Computed values

[DFT-r2SCAN] lithium metasilicate in Cmc21: density = 2.55 g/cm³, E_hull (compound itself excluded from the hull) = -42 meV atom⁻¹, cohesive energy Ec = 5.46 eV atom⁻¹; vs expt.: density 2.52 g/cm³